{"compound": "orthorhombic Li₂Ge₂O₅ (lithium digermanate)", "space_group": "Ccc2", "method": "HSE06", "computed smallest direct gap [eV]": 5.50}
{"compound": "monoclinic CaSbO₂Cl", "space_group": "P2₁/m", "method": "r²SCAN", "computed smallest direct gap [eV]": 4.30}
{"compound": "spinel Co₂ZnS₄", "method": "HSE06", "computed smallest direct gap [eV]": 2.49}
{"compound": "hexagonal SnSr₃TeS₇", "space_group": "P6₃", "method": "r²SCANh", "computed smallest direct gap [eV]": 3.44, "computed E_g^SOC [eV]": 3.38, "ρ [g/cm^3]": 3.69, "formation energy ΔE_cp relative to the most competing phases [meV per atom]": 11}